compound & symmetry & case & functional & result \\
\hline
VNbO4 & Cmmm & - & DFT-PBEsol & volume per atom 10.8 Å³ per atom \\
Ni-Cu compound Ni2Cu5 & C2/m, no. 12 & (100) surface, film 4.0 angstroms in thickness & DFT-PBE & mean nearest-neighbor separation 2.436 Å; slab thickness between the outermost nuclei 3.115 Å; minimum distance between any two atoms 2.348 Å \\